DFT results

1. gas-phase reaction Sc(nPr)3 → Sc(nPr)2 + nPr: r²SCAN-D4//PBE0-D3(BJ) (remark: not checked against measurements) bond-breaking enthalpy at 298 K 274.0 kJ mol⁻¹
2. Ga2O3 in non-crystalline form, reaction Ga-O + H2O → Ga-OH + H-O of one molecule with one Ga-O bond, attack at the Ga of one GaO5 unit, 1.84 Å bond taken as typical, leaving O shared by 3 Ga at 99° and 129° to this bond: PBE0-D3(BJ) on r²SCAN+rVV10 geometries (remark: not checked against measurements; a learned potential made the glass; other bonds change too; the search is unsure in glasses with a metal) encounter complex energy relative to the infinitely separated molecule and glass -0.72 eV
3. iodine loss from adsorbed SiCl2I (SiCl2I* → SiCl2* + I*) on the Mo/Si-terminated (110) slab of tetragonal MoSi2: RPBE//rev-vdW-DF2 (remark: the top lies below the separated reactants or products) transition-state energy relative to the adsorbed reactant -0.10 eV
4. pre-reaction complex of the gas-phase ligand exchange SiH(CH3)3 + AlCl3 → SiHCl(CH3)2 + Al(CH3)Cl2, spin-zero state: ωB97M-V//ωB97X-D3(BJ) (remark: not checked against measurements) H_rel (298 K, separated reactants as zero) -58.1 kJ mol⁻¹
5. diamond cubic Si (space group Fd-3m), Au on Si's site, charge 0, spin 1/2, about C1 symmetry, nucleus: Si with 4 Si at 2.35 to 2.36 Å, 5.96 Å from the atom with the most spin: DD-PBE0 on HSE06 geometries (remark: not the lowest state that a search found; the ground state is unsure; the isotropic part lacks core polarization) A_iso(²⁹Si) -14.7 MHz, anisotropic part b of the silicon-29 hyperfine interaction (where A∥ = a + 2b) -3.33 MHz
6. gaseous diisopropylamine (HNiPr2), C atom (bonded to 3 H and C; one of 4 alike), isolated molecule: RPBE ΔSCF on r²SCAN+rVV10 geometries C 1s core ionization energy (vacuum-level reference, calibrated using one measured peak) 290.29 eV, C 1s XPS peak shift in binding energy, referenced to C with 4 bonded H neighbours in CH4 vapour -0.55 eV
7. aluminium nitride, C-B pair (C(N)–B(Al)), energetically preferred configuration in each charge state: DD-r²SCAN (remark: not checked against measurements) relaxation volume ΔV_rel of the 0 charge state -6.2 Å³, slope of the defect formation energy versus biaxial strain in the (001) plane (tensile positive) for charge state 0 83 meV/%, lowest slope of formation energy vs. tensile strain among defect orientations, uniaxial stress along [100], charge 0 24 meV/%, maximum ∂E_form/∂ε over orientations, uniaxial tension along [100] with lateral relaxation, charge state 0 35 meV/%
8. hydroxylated anatase TiO2(001), with 4.7 terminal OH per nm², after adsorbing 4.7 HF per nm², 1.28 nm² cell: r²SCAN+rVV10 (remark: a rebuilt layer, which a real surface needn't reach) surface-modification-induced change in vacuum level relative to the electrostatic potential at the slab center -0.40 eV